{"compound": "BiInSe2", "space_group": "C2/m", "system": "(100) surface, ending in half a plane of Bi over half a plane of Bi and 2 Se", "method": "r2SCAN+rVV10", "perpendicular relaxation of the outermost bismuth atoms away from the slab's central plane [Å]": -0.42}
{"compound": "(0 0 1) Pt3Ge surface", "space_group": "No. 140", "system": "terminated by half a plane of Pt, with PtGe beneath", "method": "r²SCAN", "perpendicular relaxation of the outermost platinum atoms away from the slab's central plane [Å]": -0.43}
{"compound": "(1 1 -1) BaCaCuO3 surface", "space_group": "No. 12", "system": "Ba-terminated, with O beneath", "method": "r²SCAN", "perpendicular relaxation of the outermost barium atoms away from the slab's central plane [Å]": 0.04}
{"compound": "(0 1 0) LaNiGa2 surface", "space_group": "No. 65", "system": "Ga-terminated, with La beneath", "method": "r²SCAN", "perpendicular relaxation of the outermost gallium atoms away from the slab's central plane [Å]": -0.19}
{"compound": "(0 0 1) Ag3SeF8 surface", "space_group": "No. 21", "system": "terminated by half a plane of AgF2, with Ag beneath", "method": "r²SCAN", "perpendicular relaxation of the outermost silver atoms away from the slab's central plane [Å]": 0.06, "perpendicular relaxation of the outermost fluorine atoms away from the slab's central plane [Å]": 0.08}
{"compound": "Sr3CaIr2O9", "space_group": "P21/c", "system": "(100) surface, ending in half a plane of Ca over O and Sr", "method": "r²SCAN", "perpendicular relaxation of the outermost calcium atoms away from the slab's central plane [Å]": -0.17}
{"compound": "(0 1 0) LaSi3N5 surface", "space_group": "No. 19", "system": "La-terminated, with N, Si and N beneath", "method": "r²SCAN", "perpendicular relaxation of the outermost lanthanum atoms away from the slab's central plane [Å]": -0.37}
{"compound": "(1 0 1) ErPt2Si2 surface", "space_group": "No. 139", "system": "terminated by half a plane of Er, with Pt beneath", "method": "r²SCAN", "perpendicular relaxation of the outermost erbium atoms away from the slab's central plane [Å]": -0.37}
{"compound": "(1 0 0) GeAsSe surface", "space_group": "No. 12", "system": "Se-terminated, with As beneath", "method": "r2SCAN+rVV10", "perpendicular relaxation of the outermost selenium atoms away from the slab's central plane [Å]": 0.05}
{"compound": "BaNi9P5", "space_group": "P63/mmc", "system": "(10-10) surface, ending in half a plane of Ba over 2 Ni", "method": "r²SCAN", "perpendicular relaxation of the outermost barium atoms away from the slab's central plane [Å]": -0.12}
{"compound": "(1 0 0) Ta3GeN surface", "space_group": "No. 63", "system": "Ta3GeN-terminated, with Ta3GeN beneath", "method": "r²SCAN", "perpendicular relaxation of the outermost nitrogen atoms away from the slab's central plane [Å]": -0.18, "perpendicular relaxation of the outermost germanium atoms away from the slab's central plane [Å]": 0.32}
{"compound": "RbSbBrF3", "space_group": "P-1", "system": "(010) surface, ending in F over Rb", "method": "r²SCAN", "perpendicular relaxation of the outermost fluorine atoms away from the slab's central plane [Å]": -0.10}
{"compound": "Sc2Ge3", "space_group": "Immm", "system": "(101) surface, ending in half a plane of Ge over Sc", "method": "r²SCAN", "perpendicular relaxation of the outermost germanium atoms away from the slab's central plane [Å]": -0.01}
{"compound": "(1 1 0) Ti2OF5 surface", "space_group": "No. 139", "system": "terminated by half a plane of F, with Ti2OF3 beneath", "method": "r²SCAN", "perpendicular relaxation of the outermost fluorine atoms away from the slab's central plane [Å]": 0.10}
{"compound": "MgCd2Se3", "space_group": "Imm2", "system": "(100) surface, ending in MgCd2Se3 over MgCd2Se3", "method": "r2SCAN+rVV10", "perpendicular relaxation of the outermost magnesium atoms away from the slab's central plane [Å]": -0.45, "perpendicular relaxation of the outermost cadmium atoms away from the slab's central plane [Å]": -0.51, "perpendicular relaxation of the outermost selenium atoms away from the slab's central plane [Å]": 0.19}
{"compound": "AgTaF6", "space_group": "P42/mcm", "system": "(102) surface, ending in F over F and F", "method": "r²SCAN", "perpendicular relaxation of the outermost fluorine atoms away from the slab's central plane [Å]": 0.14}
{"compound": "BaSrAg3", "space_group": "Cmcm", "system": "(021) surface, ending in BaAg over Ag", "method": "r²SCAN", "perpendicular relaxation of the outermost barium atoms away from the slab's central plane [Å]": -0.25, "perpendicular relaxation of the outermost silver atoms away from the slab's central plane [Å]": -0.29}
{"compound": "(0001) Fe3SnGe surface", "space_group": "No. 166", "system": "terminated by half a plane of Sn, with Fe3Ge beneath", "method": "r²SCAN", "perpendicular relaxation of the outermost tin atoms away from the slab's central plane [Å]": 0.06}
{"compound": "Ca6MgAl", "space_group": "I4/mmm", "system": "(101) surface, ending in half a plane of Mg over Ca", "method": "r²SCAN", "perpendicular relaxation of the outermost magnesium atoms away from the slab's central plane [Å]": -0.04}
{"compound": "(0 4 1) Y2RhB10 surface", "space_group": "No. 55", "system": "terminated by 3 B, with 2 B beneath", "method": "r²SCAN", "perpendicular relaxation of the outermost boron atoms away from the slab's central plane [Å]": -0.15}
{"compound": "(1 1 1) tetragonal MnCuAs surface", "system": "As-terminated, with Mn beneath", "method": "r²SCAN", "perpendicular relaxation of the outermost arsenic atoms away from the slab's central plane [Å]": 0.01}
{"compound": "(0 0 1) CaNi2Si2 surface", "space_group": "No. 139", "system": "terminated by half a plane of Ca, with Si beneath", "method": "r²SCAN", "perpendicular relaxation of the outermost calcium atoms away from the slab's central plane [Å]": -0.22}
{"compound": "(0 1 0) LaMgFe2Al7 surface", "space_group": "No. 55", "system": "Al-terminated, with LaAl2 beneath", "method": "r²SCAN", "perpendicular relaxation of the outermost aluminum atoms away from the slab's central plane [Å]": -0.05}
{"compound": "(1 0 1) HoNi2B2C surface", "space_group": "No. 139", "system": "terminated by half a plane of Ho, with Ni beneath", "method": "r²SCAN", "perpendicular relaxation of the outermost holmium atoms away from the slab's central plane [Å]": -0.23}